r2SCAN+rVV10//rev-vdW-DF2 predicts that *AlCl3 + *CoCl2 → *AlCl4 + *CoCl on the mixed Al/Co-terminated CoAl(110) surface (remark: this method puts whole depositions too far uphill; the energy of spin polarization is rev-vdW-DF2's; a bond is so stretched that an adsorbate may be little more than its pieces; the program warned about an electronic state; the slab's lower magnetic state isn't used) has a ΔE<sub>rxn</sub> (species adsorbed separately) of -0.55 eV.
one-shot HSE06 on r2SCAN+rVV10 orbitals and geometries predicts that a free-standing TiO<sub>2</sub>(101) thin film (rutile, P42/mnm, 10 cation layers) (before adsorption) (remark: not checked against measurements; one-shot gaps come out too wide in this compound; the k-mesh can miss a band edge) has an EA (bulk band edge, mean of both faces) of 3.79 eV.
DFT (r2SCAN) gives a-Ta<sub>36</sub>Si<sub>14</sub>N<sub>50</sub> (spin-restricted) (remark: not checked against measurements; a learned potential made the glass; rough, from one cell) a bulk modulus of 190 GPa.
HSE06 ΔSCF on r2SCAN geometries gives a Zn atom (neighbours O at 1.94, 1.97, 1.99, 2.18 and 2.34 Å; nearest metal In at 3.12 Å) in amorphous oxide with a metal composition of In:Ga:Zn = 4:1:1 (pristine structure from quench run 4) (remark: not checked against measurements; a learned potential made the glass) a Zn 2p core-level shift (CLS) from the mean Zn binding energy in the pristine film of -0.20 eV.
DFT (r2SCAN) predicts that the Σ11 (441)/(-2-25)[1-10] asymmetric tilt grain boundary in bcc Mo has a maximum interstitial hole radius (hole center to nearest nucleus) of 2.14 angstrom.
r2SCAN ΔSCF on r2SCAN+rVV10 geometries gives a C atom (in C10H10Co2O4; bonded to O and Co, and to 3 Rh of the surface) of reacted dicobalt hexacarbonyl tert-butylacetylene (split into C10H10Co2O4 (on Rh) and 2 × CO (on Rh)) on uncovered (111) face of rhodium (adsorption density 1.01 nm⁻²) (remark: not checked against measurements; other products may be lower) a core-level C 1s binding-energy shift (relative to C bonded to O and Co in gaseous CCTBA, after adding the adsorbate-free surface's work function) of -2.78 eV, an initial-state part of the C 1s shift (relative to C bonded to O and Co in gaseous CCTBA, after adding the adsorbate-free surface's work function) of 0.19 eV and a final-state (screening) part of the C 1s shift (relative to C bonded to O and Co in gaseous CCTBA, after adding the adsorbate-free surface's work function) of -2.97 eV.
harmonic transition-state theory on RPBE//rev-vdW-DF2 gives the reaction Ni(iPr-dad)2* → Ni(CH3CH(CH3)NCHCHNC(CH3)CH3)(iPr-dad)* + H* on Al/Ni-terminated NiAl(110) precovered with 12.2 Al per nm² (1.64 nm² cell, iPr-dad: 1,4-diisopropyl-1,4-diazabutadiene) (remark: may be too fast, as any rise to the separated fragments isn't counted) a reactive sticking coefficient at 300 °C (log10) of -16.7.
r2SCAN-D4//ωB97X-D3(BJ) predicts that the gas-phase dissociative electron attachment e⁻ + Mo(allyl)3 → Mo(allyl)2 + allyl⁻ (remark: not checked against measurements; a ground state's spin is unsure) has a thermochemical threshold at 0 K of 2.11 eV.
ωB97M-V//ωB97X-D3(BJ) predicts that gaseous MgCp(SH) (name: (cyclopentadienyl)(sulfanyl)magnesium) has a sulfur 3p content of the orbital vacated by vertical electron removal of 53 %, a carbon 2p content of the orbital vacated by vertical electron removal of 46 % and a root-mean-square orbital radius r<sub>rms</sub> of the electron removed by vertical ionization of 2.5 angstrom.
HSE06 on r2SCAN geometries predicts that an In atom (bonded to 4 O; to 5 O without the defect; 2.51 Å from the defect) at an O vacancy holding one H (charge +1; as H on metal; the missing O was bonded to 2 In and 1 Zn; nearest metals In at 2.1 Å, Zn at 2.5 Å, In at 2.6 Å, Zn at 2.9 Å and Zn at 3.7 Å) in low-density amorphous InGaZnO<sub>4</sub> (4.75 g/cm³) (remark: such values missed their lab check, which had only other elements; a learned potential made the glass) has a ¹¹⁵In quadrupolar coupling constant C_Q of -356 MHz.
ωB97X-D3(BJ) predicts that the oxidative addition reaction CuCl + N<sub>2</sub>H<sub>4</sub> → Cu(NH<sub>2</sub>)<sub>2</sub>Cl in the gas phase (remark: spin-contaminated) has a N···N separation in the product (cleaved bond) of 3.54 angstrom, a residual Mayer bond order of the cleaved N-N bond in the product of 0.05, a Cu-N distance (shorter new bond in the product) of 1.80 Å, a Cu-N Mayer bond order (shorter new bond in the product) of 1.06, a Cu-N distance (longer new bond in the product) of 1.92 Å and a Cu-N Mayer bond order (longer new bond in the product) of 0.59.
DFT (LDA) gives Zn-Ti co-doped wurtzite GaN with 25% Zn and 25% Ti on the cation sites (zero stress, one Ga<sub>24</sub>Zn<sub>12</sub>Ti<sub>12</sub>N<sub>48</sub> special quasirandom structure (SQS)) (remark: not checked against measurements) an ε<sub>⊥</sub>^S (static, E ⊥ c) of 12.51 and a c-axis static dielectric constant, strain-clamped of 14.38.
HISS predicts that Se on O's site in α-Al2O3 in R-3c (net spin 1 μB at charge +3 and 0 μB at charge +2, in a metastable form at charge +3 and +2) (remark: one charge is never the lowest (negative U)) has a configuration-coordinate difference ΔQ between the q = +3 and q = +2 equilibrium geometries of 8.65 amu^½ Å and a largest shift in atomic position between the relaxed +3 and +2 charge states of 0.96 angstrom.
B2GP-PLYP-D3(BJ)//ωB97X-D3(BJ) predicts that the gas-phase ion-pair formation e⁻ + TeO2Cl → TeO2⁺ + Cl⁻ + e⁻ (remark: not checked against measurements) has a thermochemical threshold at 0 K of 8.24 eV.
DD-PBE0 gives the nitrogen-on-oxygen substitutional defect in amorphous indium-gallium-zinc oxide (In:Ga:Zn molar ratio of 3:1:1) (former O site (4 × In, originally 2.10, 2.18, 2.23, 2.40 Å), E<sub>F</sub> at CB edge, vs. 1/2 N<sub>2</sub> and 1/2 O<sub>2</sub>) (remark: a learned potential made the glass; not checked against measurements, and a related check on crystals missed; a single hole may be bound too weakly; one site in one model) an E^f (q = 0) of 4.86 eV.
HSE06//r2SCAN+rVV10 gives a MoS<sub>2</sub> monolayer with Cl on 11.5 S sites per nm² (simulation cell with a 1.40 nm² cross-section parallel to the surface) an E<sub>v</sub> of the slab relative to E<sub>vac</sub> of -4.95 eV and a LUMO energy of the slab with respect to the vacuum level of -3.59 eV.